compound  space group  lab value  method  remark  formation energy from the elements [eV per atom]
Co3Ge4Ir  Pm, monoclinic  -  PET-OMat-S (machine-learned potential)  doubtful: it relaxed to a cell whose proportions differ from the given one's by over 8%  -0.23
Ca3NF3  P21/m  -  r2SCAN  -  -3.09
Mg3O4Sn  P-4m2, tetragonal  -  r2SCAN+rVV10  -  -2.30
AlC4SiTi6  P-6m2, hexagonal  -  HSE06  -  -0.96
ZnO2  Pa-3  formation enthalpy -300 kJ/mol, or -1.04 eV/atom  r2SCAN+rVV10  -  -0.95
HgMg3S3Se  R3m  -  r2SCAN+D3(BJ)  -  -1.29
NbIrIn  P-62m  -  PET-OMat-S (machine-learned potential)  -  -0.24
Au2SbSn  Pm  -  LDA  doubtful: it includes the strain energy of another functional's geometry  -0.13
Cs2GaI5K2  C2, monoclinic  -  PBEsol  -  -1.39
Cs2I6Th  P-3m1, trigonal  -  PET-OMat-S (machine-learned potential)  -  -1.57
AlGaSSe2  R3m, rhombohedral  -  PET-OMat-S+D3(BJ) (machine-learned potential)  -  -0.80
NiO4Pd2  Cmmm, orthorhombic  -  RPA@r2SCAN  -  -0.40
CaHfNi2  P4/mmm, tetragonal  -  PET-OMat-S (machine-learned potential)  -  -0.32
NiP2  Pnnm, orthorhombic  NiP2 (C2/c): formation enthalpy -40 kcal/mol (298 K)  WC  doubtful: it includes the strain energy of another functional's geometry  -0.48
Bi2SnZn  R3m, rhombohedral  -  AM05  doubtful: it includes the strain energy of another functional's geometry  0.11
Na2HgSnSe2S2  C2  -  N12  doubtful: it includes the strain energy of another functional's geometry  -0.59